Simulation summary

According to DFT (r2SCAN), the S<sub>O</sub>-F<sub>i</sub> complex in alpha-quartz silicon dioxide (defect charge of -1) (remark: such values missed their lab check; the frozen core may make Si's shifts 10 to 20% too large) has an initial-state Si 2p binding-energy shift from the perfect crystal (one atom 0.3 Å from the defect's centre) of -1.04 eV, an initial-state Si 2p binding-energy shift from the perfect crystal (one atom 3.0 Å from the defect's centre) of -1.02 eV, an initial-state Si 2p binding-energy shift from the perfect crystal (one atom 3.1 Å from the defect's centre) of -0.96 eV, an initial-state Si 2p binding-energy shift from the perfect crystal (one atom 3.2 Å from the defect's centre) of -1.01 eV, an initial-state Si 2p binding-energy shift from the perfect crystal (one atom 3.5 Å from the defect's centre) of -1.23 eV and an initial-state Si 2p binding-energy shift from the perfect crystal (one atom 4.2 Å from the defect's centre) of -0.71 eV.

According to DFT (r2SCAN), Sb<sub>N</sub> in β-trisilicon tetranitride (0 charge state, on the nitrogen site with 3 silicon neighbors between 1.73 and 1.74 Å) (remark: such values missed their lab check; the frozen core may make Si's shifts 10 to 20% too large) has an initial-state Si 2p binding-energy shift from the perfect crystal (mean over 2 atoms 2.1 Å from the defect's centre) of -0.45 eV, an initial-state Si 2p binding-energy shift from the perfect crystal (one atom 2.2 Å from the defect's centre) of -0.14 eV, an initial-state Si 2p binding-energy shift from the perfect crystal (one atom 3.1 Å from the defect's centre) of 0.20 eV, an initial-state Si 2p binding-energy shift from the perfect crystal (one atom 3.7 Å from the defect's centre) of 0.17 eV and an initial-state Si 2p binding-energy shift from the perfect crystal (one atom 4.3 Å from the defect's centre) of -0.20 eV.

According to DFT (r2SCAN), the As<sub>Si</sub>-N<sub>i</sub> complex in diamond cubic elemental silicon (Fd-3m, no. 227) (defect charge of 0) (remark: such values missed their lab check; one k-point can split like atoms by about 0.3 eV; the frozen core may make Si's shifts 10 to 20% too large) has an initial-state Si 2p binding-energy shift from the perfect crystal (one atom 0.9 Å from the defect's centre) of 0.33 eV, an initial-state Si 2p binding-energy shift from the perfect crystal (one atom 1.8 Å from the defect's centre) of -0.25 eV, an initial-state Si 2p binding-energy shift from the perfect crystal (mean over 2 atoms 2.9 Å from the defect's centre) of -0.08 eV, an initial-state Si 2p binding-energy shift from the perfect crystal (mean over 2 atoms 3.4 Å from the defect's centre) of -0.20 eV, an initial-state Si 2p binding-energy shift from the perfect crystal (mean over 2 atoms 3.5 Å from the defect's centre) of 0.41 eV and an initial-state Si 2p binding-energy shift from the perfect crystal (one atom 3.9 Å from the defect's centre) of 0.01 eV.

At the DFT (r2SCAN) level, the B<sub>Si</sub>-P<sub>Si</sub> complex in 4H-carborundum (P6<sub>3</sub>mc, no. 186) (4H polytype, charge 0, on the Si site with 4 C at 1.89 to 1.90 Å and the Si site with 4 C at 1.88 to 1.89 Å) (remark: such values missed their lab check) shows an initial-state Si 2p binding-energy shift from the perfect crystal (one atom 3.4 Å from the defect's centre) of -0.17 eV, an initial-state Si 2p binding-energy shift from the perfect crystal (one atom 3.8 Å from the defect's centre) of -0.18 eV, an initial-state Si 2p binding-energy shift from the perfect crystal (mean over 2 atoms 4.4 Å from the defect's centre) of -0.18 eV and an initial-state Si 2p binding-energy shift from the perfect crystal (one atom 4.6 Å from the defect's centre) of 0.20 eV.

According to DFT (r2SCAN), F<sub>O</sub> in sinoite (disilicon dinitride oxide) (defect charge of -1) (remark: such values missed their lab check; the frozen core may make Si's shifts 10 to 20% too large) has an initial-state Si 2p binding-energy shift from the perfect crystal (one atom 1.3 Å from the defect's centre) of -0.68 eV, an initial-state Si 2p binding-energy shift from the perfect crystal (one atom 1.8 Å from the defect's centre) of -0.94 eV, an initial-state Si 2p binding-energy shift from the perfect crystal (one atom 3.2 Å from the defect's centre) of -0.65 eV, an initial-state Si 2p binding-energy shift from the perfect crystal (one atom 3.5 Å from the defect's centre) of -0.59 eV, an initial-state Si 2p binding-energy shift from the perfect crystal (one atom 3.8 Å from the defect's centre) of -0.74 eV and an initial-state Si 2p binding-energy shift from the perfect crystal (one atom 3.9 Å from the defect's centre, the lower in value of 2 sorts there) of -0.81 eV.